Crystal & Symmetry & Case & Theory & Result \\
\hline
ZrVAg & P4/nmm & W substituting for V, 1 in 8 & hybrid DFT (HSE06) & substitution energy -0.02 eV \\
PtPS & P213 & - & DFT (r2SCAN) & a-axis lattice constant 5.841 Å \\
YTiPt6 & P4/mmm & neutral Ti vacancy, 32-atom cell & DFT (r2SCAN) & average outward displacement of the defect's nearest neighbors -0.009 Å; max. displacement of host atoms 0.025 Å \\
Sn$_2$SiGe$_2$ (010) & C2/m & 7.6 Å thin film & DFT (r2SCAN) & nearest-neighbor distance averaged over all atoms 2.652 Å; film thickness (nucleus to nucleus) 6.104 Å; min. internuclear distance 2.487 Å \\